{"formula": "bare cubic TaN(100), distorted", "case": "surface Ta atom (bonded to 5 N, and to O of the adsorbate; 0.7 Å below the adsorbate-free surface's top heavy atom; one of 2 alike) beside intact adsorbed W(CO)6, coverage 0.65 per nm²", "xc": "r2SCAN on r2SCAN+rVV10 geometries", "remark": "the thin slab distorts; the surface is metastable, as it has a lower form; a lower magnetic state wasn't used", "Ta Bader charge (ground state) [e]": 1.98, "net Bader charge of the core-ionized tantalum atom, core-hole charge included [e]": 1.49}
{"formula": "tantalum in place of an palladium atom in amorphous Pd80Si20", "case": "unweighted average over sites", "xc": "r²SCAN", "remark": "a learned potential made the glass", "Bader charge on the Ta atom [e]": 1.59, "atomic volume of Ta from Bader analysis [Å^3]": 13.0, "local moment on the Ta atom [Bohr magnetons]": 0, "first-neighbour distance of the Ta atom [angstrom]": 2.60}
{"formula": "Ta on Ti's site in amorphous Ti35Al15N50", "case": "mean over sites", "xc": "r²SCAN", "remark": "a learned potential made the glass", "Bader charge on the Ta atom [e]": 1.89, "atomic volume of Ta from Bader analysis [Å^3]": 13.7, "local moment on the Ta atom [Bohr magnetons]": 0, "first-neighbour distance of the Ta atom [angstrom]": 1.99}
{"formula": "pristine Ta(110)", "case": "surface Ta atom (bonded to 10 Ta, and to O of the adsorbate; 0.1 Å above the adsorbate-free surface's top heavy atom; one of 3 alike) beside reacted CO2 (split into CO (on Ta) and O (on Ta)), coverage 0.81 × 10¹⁴ cm⁻²", "xc": "r2SCAN on r2SCAN+rVV10 geometries", "remark": "other products may be lower", "Ta Bader charge (ground state) [e]": 0.31, "net Bader charge of the core-ionized tantalum atom, core-hole charge included [e]": -0.36}